alpha-quartz GeO₂, silver substitutional on germanium
functional: DD-RSH-CAM
remark: not converged with the cell's size; less sure for a partly filled d or f shell; the carriers may be the host's own; a charge may not be stable; the host's gap may be too wide
(3+/4+) charge transition level above the VBM: 1.60 eV
(3+/4+) charge transition level below the CBM: 6.78 eV